Calculated properties

r2SCAN+rVV10 predicts that MgAg(110) covered by TmMg(110) has a separation work of 2.05 J/m^2, a closest atomic contact across the interface of 2.90 Å and a work function of TmMg minus that of MgAg of -0.385 eV.
r2SCAN+rVV10 gives 1L-MoSe2/1L-TiNBr (remark: unreliable, as it has next to no gap) a binding energy Eb of 13.3 meV Å⁻², a vdW gap width of 3.52 Å and an interfacial dipole shift of 0.0550 eV.
r2SCAN+rVV10 gives P4/mbm Nb3Si2(100) on Im-3m W(110) a separation work of 4.39 J/m^2, a closest atomic contact across the interface of 2.43 Å and a work function of Nb3Si2 minus that of W of -1.55 eV.
r²SCAN predicts that RuTi in contact with a-HfO2 (remark: a learned potential made the glass) has a vacuum work function of the separated metal slab of 3.74 eV and an unrelaxed work of adhesion of 3.14 J/m^2.
r2SCAN+rVV10 gives an Ag(001) coating on Mg2SiO4(100) (olivine type) (remark: this method failed a lab check: a work of adhesion's change between two substrates) an ideal work of separation (W_sep) of 0.850 J/m^2, a min(W_sep, 2γ_metal) of 0.848 J/m^2 and a Young contact angle θY of 110 degrees.
HSE06 + spin-orbit coupling predicts that In0.25Al0.75P/GaAs on GaAs(001) has a conduction band discontinuity ΔEc (positive if higher in GaAs) of 0.0783 eV, a valence band discontinuity ΔEv (positive if higher in In0.25Al0.75P) of -0.823 eV, a computed energy gap of In0.25Al0.75P of 2.05 eV and a computed energy gap of GaAs of 1.30 eV.
r2SCAN+rVV10 predicts that a CoAl(110) coating on HfO2(001) (baddeleyite structure) (remark: this method failed a lab check: a work of adhesion's change between two substrates) has an ideal work of separation (W_sep) of 1.60 J/m^2, a min(W_sep, 2γ_metal) of 1.60 J/m^2 and a Young contact angle θY of 114 degrees.
r2SCAN+rVV10 with HSE06 band edges gives a Pt2Ge(10-10) contact to MgV2O6(001) (remark: this method failed a lab check: a barrier's change between two metals on one substrate) a φBn of 0.745 eV and a φBp of 3.24 eV.
r2SCAN+rVV10 gives cubic TaN(100) covered by MgAu(110), fit 2 a separation work of 1.66 J/m^2, a closest atomic contact across the interface of 2.49 Å and a work function of MgAu minus that of TaN of 1.12 eV.
r2SCAN+rVV10 gives a Ni(001) coating on PbWO4(101) (scheelite type) an interfacial spacing d of 1.94 Å.
r2SCAN+rVV10 gives Al5C3N(0001) covered by BaNbO3(111) (remark: this method failed a lab check: work of separation) a separation work of 1.73 J/m^2.
r2SCAN+rVV10 with HSE06 band edges predicts that 1L-PtSTe/1L-MoSe2 has a conduction band discontinuity ΔEc (positive if higher in PtSTe) of 0.0328 eV.
r2SCAN+rVV10 predicts that hexagonal Co(10-11) covered by WP2(111) has a separation work of 3.61 J/m^2, a closest atomic contact across the interface of 2.13 Å and a work function of WP2 minus that of Co of -0.188 eV.
r2SCAN+rVV10 gives ZnGa2O4(100) covered by AgLaOS(001) a closest atomic contact across the interface of 2.28 Å and an interface dipole (ID) of -0.576 eV.
r2SCAN+rVV10 with HSE06 band edges gives P4/mmm Sr2Nb5O9(001) on P3121 Te(10-10) (remark: this method failed a lab check: a barrier's change between two metals on one substrate) a φBn of 0.0544 eV and a φBp of 0.357 eV.
r2SCAN+rVV10 gives InP(111)B covered by V2MoO8(010) a separation work of 0.755 J/m^2, a closest atomic contact across the interface of 2.11 Å and an interface dipole (ID) of 2.25 eV.
r2SCAN+rVV10 gives MgB7(001) covered by InSiTe3(0001) a separation work of 1.02 J/m^2, a closest atomic contact across the interface of 1.95 Å and an interface dipole (ID) of 0.320 eV.
r2SCAN+rVV10 with HSE06 band edges gives a La2TiO5(001)/CuGaS2(110) heterostructure a valence band discontinuity ΔEv (positive if higher in La2TiO5) of -2.49 eV and a conduction band discontinuity ΔEc (positive if higher in La2TiO5) of 0.418 eV.
r2SCAN+rVV10 predicts that SrTiO3(100) covered by BaO(100) has a separation work of 2.95 J/m^2, a closest atomic contact across the interface of 1.98 Å and an interface dipole (ID) of -2.88 eV.
r2SCAN+rVV10 predicts that SrS(100) covered by Ba2PdF6(100) has a separation work of 1.13 J/m^2, a closest atomic contact across the interface of 2.36 Å and an interface dipole (ID) of 0.736 eV.
r²SCAN gives Mo in contact with ZnS(110) an interface energy E_int of 1.21 J/m^2.
r²SCAN gives IrSi in contact with InGaAs2(110) an interface energy E_int of 1.23 J/m^2.
r2SCAN+rVV10 with HSE06 band edges predicts that a HoN(100)/WSe2(0001) heterostructure (remark: 4f levels left out) has a valence band discontinuity ΔEv (positive if higher in HoN) of 0.860 eV and a conduction band discontinuity ΔEc (positive if higher in HoN) of 0.274 eV.
r2SCAN+rVV10 with HSE06 band edges gives P-3m1 Ge2Sb2Te5(0001) on P63/mmc MoS2(0001) a valence band discontinuity ΔEv (positive if higher in Ge2Sb2Te5) of 0.944 eV and a conduction band discontinuity ΔEc (positive if higher in Ge2Sb2Te5) of -0.170 eV.